Simulation summary

Q: What does DD-r2SCAN give for Hf at the Al position adjacent to Cl at the O position in corundum (aluminum(III) oxide) (in its lowest form at each charge) (remark: the supercell may bias an open shell's anisotropy; not checked against measurements)?
A: The slope of the formation energy with tensile biaxial strain in the (001) plane (charge +1, Fermi level at the valence band top) is -567 meV/%, the slope of the formation energy with tensile strain under uniaxial stress along [100] (charge +1, Fermi level at the valence band top, minimum over orientations) is -228 meV/% and the slope of the formation energy with tensile strain under uniaxial stress along [100] (charge +1, Fermi level at the valence band top, maximum over orientations) is -179 meV/%.

Task: estimate the RPBE result for diffusion of the pair of substitutional Mo and a vacancy on Al sites along the (211) twin boundary in θ-CuAl2 (remark: not checked against measurements).
Answer: segregation energy from the same defect in bulk CuAl2 (negative if bound) -0.78 eV

Task: estimate the r²SCAN result for an In atom (bonded to 5 O; 3.84 Å from the defect) at an O vacancy (charge +2; the missing O was bonded to 2 In and 2 Ga; nearest metals Ga at 2.0 Å, Ga at 2.1 Å, In at 2.6 Å, In at 2.7 Å and In at 3.6 Å) in amorphous In-Ga-O with In:Ga = 3:1 (remark: such values missed their lab check, which had only other elements; a learned potential made the glass).
Answer: quadrupole coupling C_Q of ¹¹⁵In 202 MHz and field-gradient asymmetry η 0.52

Q: What does PBE0-D3(BJ)//ωB97X-D3(BJ) give for the gas-phase dissociative ionization e⁻ + La(NH2)(NMe2)2 → La(NMe2)2⁺ + NH2 + 2 e⁻ (remark: not checked against measurements)?
A: The thermochemical threshold energy at 0 K is 8.46 eV.

Q: What does r2SCAN-D4//ωB97X-D3(BJ) give for the reaction of GeCl4 with CH3CH(CH3)OH to form GeCl3OCH(CH3)2 and HCl in the gas phase (remark: the same calculation in ωB97M-V missed its lab check on activation energies)?
A: The activation enthalpy at 298 K (from separated reactants, singlet path) is 46.0 kJ/mol.

Q: What does HSE06 on r2SCAN geometries give for an O atom (bonded to 4 Zn; 2.84 Å from the defect) at interstitial H (charge +1; as a hydroxyl; nearest metals Zn at 2.4 Å, Zn at 2.5 Å, Zn at 2.5 Å, Zn at 2.6 Å and Zn at 2.6 Å) in amorphous Ga-Zn oxide (Ga:Zn = 1:5) (remark: such values missed their lab check; a learned potential made the glass)?
A: The quadrupole coupling C_Q of ¹⁷O is -1.21 MHz.

Task: estimate the LDA result for a CuInP2S6-type monolayer of AgBiP2Se6 at the transition state of uniform reversal with its dipole like the polar form's (the polar form is taken with its dipole pointing up, in an applied vertical field D/ε0, positive upward, atoms held fixed) (remark: not checked against measurements).
Answer: energy relative to its polar form at -2 V/nm 61.56 meV per 10-atom cell, energy relative to its polar form at -1 V/nm 65.90 meV per 10-atom cell, energy relative to its polar form at -0.4 V/nm 68.42 meV per 10-atom cell, energy relative to its polar form at 0 V/nm 70.06 meV per 10-atom cell, energy relative to its polar form at 0.4 V/nm 71.68 meV per 10-atom cell and energy relative to its polar form at 1 V/nm 74.05 meV per 10-atom cell

Q: What does PBEsol on HSE06 geometries give for Ru at the Zr position in monoclinic zirconium(IV) oxide in P21/c (charge +2, spin 1, about C1 symmetry, nucleus: O with 1 Ru at 2.03 Å and 3 Zr at 2.23 to 2.40 Å, 2.03 Å from the atom with the most spin) (remark: the ground state is unsure)?
A: The isotropic ¹⁷O hyperfine coupling a is -3.82 MHz, the axial ¹⁷O hyperfine coupling b (A∥ = a + 2b) is 4.77 MHz, the quadrupole coupling eQVzz/h of ¹⁷O is -5.15 MHz and the net spin on the atom (in its Voronoi cell) is 0.102 electrons.

Q: What does HSE06 on r2SCAN geometries give for a Zn atom (with a share of the trapped electrons; neighbours O at 1.94, 1.97 and 2.04 Å; nearest metal In at 2.66 Å; 1.74 Å from the defect) at an O vacancy (charge 0; the missing O was bonded to 2 In, 1 Ga and 1 Zn; nearest metals Zn at 1.7 Å, In at 2.1 Å, In at 2.1 Å, Ga at 2.5 Å and In at 3.3 Å) in amorphous oxide with a metal composition of In:Ga:Zn = 1:2:1 (remark: such values missed their lab check; a learned potential made the glass; the sign means little, as η is near 1)?
A: The quadrupole coupling C_Q of ⁶⁷Zn is -9.6 MHz and the field-gradient asymmetry η is 0.96.

Task: estimate the transition-state theory with Eckart tunneling on ωB97M-V//ωB97X-D3(BJ) result for gas-phase Pt(acac)2 + O -> Pt(CH3C(O)CHC(CH2)O)(acac) + OH (acac: acetylacetonate) (remark: not checked against measurements).
Answer: log10 of the rate constant in cm³ molecule⁻¹ s⁻¹ (100 °C, high-pressure limit) -14.0, log10 of the rate constant in cm³ molecule⁻¹ s⁻¹ (200 °C, high-pressure limit) -13.6, log10 of the rate constant in cm³ molecule⁻¹ s⁻¹ (300 °C, high-pressure limit) -13.2 and log10 of the rate constant in cm³ molecule⁻¹ s⁻¹ (400 °C, high-pressure limit) -12.9

Task: estimate the r2SCAN on r2SCAN+rVV10 geometries result for an F atom (bonded to C; F-C 1.36 Å; one of 3 alike) of intact adsorbed hexafluorobutadiene on bare AlN(10-10) (coverage 1.08 per nm²) (remark: at best metastable, as a reacted form is lower).
Answer: Bader charge of F (ground state) -0.68 e, Bader charge of F (with the core hole, counting its charge) 0.04 e, adsorbate's gain of Bader electrons with the core hole (which overstates the charge transfer) 0.29 and range of the initial-state F 1s shifts over the like atoms (highest less lowest) 0.75 eV

Task: estimate the r2SCAN+rVV10 result for polar orthorhombic (Pca21) HfO2 with uncompensated vacancies on 3.12% of the O sites ((001) film at -2% biaxial strain, Hf32O62 cell, uniform polarization reversal with the polar and spacer layers swapping roles) (remark: not checked against measurements).
Answer: switching barrier 83.1 meV per formula unit, energy of the reversed state relative to the start, with the dopants left in place 11.1 meV per formula unit and spontaneous polarization (half the charge switched along c) 60.5 μC/cm²

Task: estimate the DD-r2SCAN result for Si on N's site next to interstitial H in β-Si3N4 in P63/m (on the N site with 3 Si neighbours at a mean 1.74 Å, net spin 0 μB at charge 0 and 1 μB at charge -1) (remark: one charge is never the lowest (negative U)).
Answer: transition level above valence band (0/-1) 5.63 eV and transition level below conduction band (0/-1) 1.32 eV

Q: What does r2SCAN+rVV10 give for t-phase HfO2 (space group P42/nmc) with 6.25 cation% Ba and 6.25 cation% W (stress-free, one quasi-random Hf28Ba2W2O64 cell) (remark: the tetragonal cell is distorted, and is tetragonal only on average)?
A: The density is 10.118 g/cm³ and the effective polar phonon frequency is 226 cm-1.

Task: estimate the CCSD(T)//ωB97X-D3(BJ) result for the gas-phase ligand exchange HfI4 + Al(C2H5)3 → Hf(C2H5)I3 + Al(C2H5)2I (remark: not checked against measurements).
Answer: reaction enthalpy at 298 K 5.0 kJ/mol

Q: What does HSE06 give for N at the O position adjacent to Li at the Ga position in beta-gallium sesquioxide in C2/m (charge +1, spin 1, on the Ga site with 4 O at a mean 1.84 Å and the O site with 3 Ga at a mean 1.91 Å, about C1 symmetry, nucleus: O with 1 N at 1.27 Å, 1 Li at 1.92 Å and 1 Ga at 1.99 Å, 1.27 Å from the atom with the most spin)?
A: The principal ¹⁷O hyperfine value (smallest in size) is 13.2 MHz, the principal ¹⁷O hyperfine value (middle in size) is -31.1 MHz, the principal ¹⁷O hyperfine value (largest in size) is -52.6 MHz and the core-polarization part of the isotropic ¹⁷O hyperfine coupling is 28.8 MHz.

Q: What does LDA on r2SCAN+rVV10 geometries give for an m-ZrO2 (001) slab in vacuum (P21/c, 6 cation layers) (2×1 cell, bare, doped with 2 Y for Zr and 1 O vacancy per 54 Å² cell, dopants in the second cation layer) (remark: not checked against measurements; includes a lasting rearrangement of the host)?
A: The solution energy (taking up bixbyite Y2O3 and giving off monoclinic ZrO2) is -0.101 eV per Y and the change on doping in the vacuum-level step (face near the dopants minus far face) is -0.51 eV.

Task: estimate the r²SCAN result for a Ti monovacancy adjacent to a C interstitial in titanium disilicide in Cmcm (in a hole beside the vacant site) (remark: not checked against measurements).
Answer: formation energy relative to that of another arrangement of the same pair -0.06 eV, formation energy relative to that of C's most stable site (extreme Ti-rich limit, where a native defect costs no energy) 2.86 eV, formation energy relative to that of C's most stable site (extreme Si-rich limit, where a native defect costs no energy) 0.00 eV and formation energy relative to that of C's most stable site (chemical potentials midway between their two extremes) 1.04 eV

Q: What does G0W0@ωB97X-D3(BJ)//ωB97X-D3(BJ) give for gaseous Ru(EtCp)(dmpd) (name: (2,4-dimethylpentadienyl)(ethylcyclopentadienyl)ruthenium (DER)) (remark: not checked against measurements)?
A: The binding energy of occupied level 13 (counted from the highest, with levels of like energy grouped) is 13.1 eV, the binding energy of occupied level 14 (counted from the highest, with levels of like energy grouped) is 13.2 eV, the binding energy of occupied level 15 (counted from the highest, with levels of like energy grouped) is 13.5 eV, the binding energy of occupied level 16 (counted from the highest, with levels of like energy grouped) is 13.9 eV, the binding energy of occupied level 17 (counted from the highest, with levels of like energy grouped) is 14.5 eV and the binding energy of occupied level 18 (counted from the highest, with levels of like energy grouped) is 15.0 eV.

Task: estimate the HSE06 (partly with r2SCAN force constants) + T-matrix result for substitutional Ir in germanium (neutral, 1 unpaired electron) (remark: not checked against measurements; leaves out scattering by the defect's spin or reorientation; from a small supercell, whose images affect the defect strongly).
Answer: lowest resonant phonon-scattering frequency (sharp or broad, from the scattering phase shifts) 1.5 THz

Q: What does HSE06-D3(BJ)//r2SCAN+rVV10 with a ωB97M-V cluster correction give for the reaction O-H* + InMe3 → O-InMe2* + CH4 (first ligand exchange) on dried amorphous SiO2, with strained, exposed Si and 1.4 free OH per nm² (1.45 nm² cell) (remark: r2SCAN+rVV10 missed its lab check on barriers; one patch of a glass that a learned potential made)?
A: The transition-state energy (relative to the separated reactants) is -0.28 eV and the reverse barrier (from the adsorbed products) is 1.59 eV.

Task: estimate the HISS + transition-state theory with r2SCAN prefactors result for interstitial Cl in amorphous Ga-Zn oxide (Ga:Zn = 1:1) (mean over sites) (remark: a learned potential made the glass; not checked against measurements; a lower hop is often missed; one hop doesn't show how mobile it is).
Answer: log10 of the lowest-barrier hop's rate per second (charge -1, Cl moves to another place, at 100 °C) -5.9, log10 of the lowest-barrier hop's rate per second (charge -1, Cl moves to another place, at 250 °C) -0.6 and log10 of the lowest-barrier hop's rate per second (charge -1, Cl moves to another place, at 400 °C) 2.4

Q: What does RPBE//rev-vdW-DF2 give for the reaction Ti(CH3)* + H* → Ti* + CH4* on Si/Ti-terminated Ti5Si3(0001) (remark: this method puts whole depositions too far uphill; the program warned about an electronic state)?
A: The reaction energy (each species adsorbed separately) is 1.05 eV.

Task: estimate the optB88-vdW//rev-vdW-DF2 result for H2O2 adsorbed on Mo(110) precovered with 12.5 CO per nm² (1.12 nm² cell) (remark: the same calculation in rev-vdW-DF2 missed its lab check on clean surfaces).
Answer: adsorption energy (negative if bound) -0.44 eV

Task: estimate the r2SCAN+rVV10 result for CF2/4H-SiC(11-20) (bare) (coverage 0.93 per nm², intact) (remark: this method missed its lab check; at best metastable, as a reacted form is lower in r2SCAN+rVV10).
Answer: adsorption energy (negative if bound) -3.13 eV

Task: estimate the HSE06 result for a Fe interstitial adjacent to substitutional Au in elemental silicon (charge -1, spin 2, about Cs symmetry, nucleus: Au with 4 Si at 2.32 to 2.44 Å and 1 Fe at 2.53 Å, part of the defect, 2.53 Å from the atom with the most spin) (remark: transition-metal guests' couplings missed their lab check; the ground state is unsure).
Answer: isotropic ¹⁹⁷Au hyperfine coupling a -1.92 MHz and axial ¹⁹⁷Au hyperfine coupling b (A∥ = a + 2b) 2.48 MHz

Task: estimate the r2SCAN+rVV10 result for the reaction PH3(g) → PH2* + H* (dissociative adsorption) at two neighbouring top atoms (bare C and bare C) on otherwise H-terminated diamond (111) surface (0.88 nm² cell).
Answer: length of the new P-C bond in the product 1.94 Å and length of the new H-C bond in the product 1.10 Å

Task: estimate the r²SCAN result for a Zn atom (bonded to 4 O; 2.54 Å from the defect) at interstitial H (charge +1; as a hydroxyl; nearest metals Ga at 2.4 Å, Zn at 2.5 Å, Zn at 2.6 Å, Ga at 2.7 Å and Ga at 3.0 Å) in amorphous Ga-Zn oxide (Ga:Zn = 2:1) (remark: not checked against measurements; a learned potential made the glass; includes a lasting rearrangement of the glass; without the cell's charged background, about 0.2 eV higher per unit of positive charge; with the core hole its sign may differ).
Answer: initial-state Zn 1s binding-energy shift (relative to its element's mean in the defect-free film) 0.08 eV and initial-state Zn 1s binding-energy shift (relative to the same atom without the defect) 0.42 eV

Task: estimate the r2SCAN-D4//rev-vdW-DF2 result for solid Mo(C4H7)(C5H5)(CO)2 (C4H7 has SMILES C=C([CH2-])C) (molecular crystal, space group P21/c, 4 formula units per primitive cell, hypothetical packing copied from the Cr analogue) (remark: the same calculation in rev-vdW-DF2 missed its lab check on differences between like compounds).
Answer: sublimation enthalpy at 298 K 88.7 kJ/mol

Q: What does r2SCAN + Landauer transport give for Ag impurity at the fcc Rh Σ9 (221)[1-10] symmetric tilt GB (substituting for Rh, 1.15 solute atoms per nm²) (remark: this method missed its lab check on pure metals' clean boundaries; may not be converged)?
A: The specific resistance added to the clean boundary's is 0.025 fΩ m², the specific resistance is 0.429 fΩ m², the mean electron reflection probability is 49.2 % and the Landauer conductance per area is 1.146 ×10¹⁵ S/m².

Task: estimate the RPBE on rescaled PBEsol geometries result for a self-supporting film (orientation (111), thickness 1.13 nm) of platinum in Fm-3m (5 atomic layers, with 7.5 O atoms/nm² adsorbed in an ordered layer on the top face, 300 K, current along [1-21]) (remark: not checked against measurements).
Answer: ballistic conductance per width (Fermi level shifted by -0.2 eV) 19.5 G₀/nm, ballistic conductance per width (Fermi level shifted by -0.1 eV) 19.0 G₀/nm, ballistic conductance per width (Fermi level shifted by +0.1 eV) 15.4 G₀/nm and ballistic conductance per width (Fermi level shifted by +0.2 eV) 14.3 G₀/nm

Q: What does r²SCAN give for an In monovacancy adjacent to Sn at the Ga position in indium gallium zinc oxide in P2/m (with its cations ordered, on the In site with 6 O neighbours at a mean 2.19 Å, net spin 2 μB at charge +2 and 1 μB at charge +1) (remark: the same atoms are lower as another defect; one charge would lose its carrier to a band; such values missed their lab check)?
A: The effective phonon energy (charge +2, along the +2/+1 configuration coordinate) is 23 meV, the relaxation energy (charge +1, from the geometry of charge +2) is 0.61 eV, the Huang Rhys factor (charge +1, from the geometry of charge +2) is 15, the effective phonon energy (charge +1, along the +2/+1 configuration coordinate) is 30 meV and the emission width at 0 K (electron capture at charge +2) is 0.42 eV.